Computed values

When B at the symmetric Σ5 (310)[001] tilt GB in Mo (bcc) (solute coverage 1.27 atoms/nm²) is calculated with RPBE (remark: the same calculation in r2SCAN missed its lab check), the ΔE_seg of the lowest-energy segregation site vs. the most stable bulk Mo site (negative = favourable) is -3.13 eV.